Calculated properties

| formula | method | result |
|---|---|---|
| Mo(N(CH3)2)2 adsorbed on Mo(110) | rev-vdW-DF2 | minimum Mo-Mo bond length between adsorbate and surface 2.45 Å; nearest-neighbour N_ads–Mo_surf distance 2.20 Å; Mo-N bond length of the adsorbed species 2.14 Å; C-N bond length of the adsorbed species 1.48 Å |
| Mo(NH)F5 adsorbed on Mo/N-terminated β-Mo2N(001) | rev-vdW-DF2 | minimum Mo-Mo bond length between adsorbate and surface 3.06 Å; nearest-neighbour F_ads–Mo_surf distance 2.02 Å; nearest-neighbour N_ads–Mo_surf distance 2.06 Å; maximum Mo-F bond length within the adsorbate 2.24 Å; Mo-N bond length of the adsorbed species 1.85 Å; N-H bond length of the adsorbed species 1.03 Å |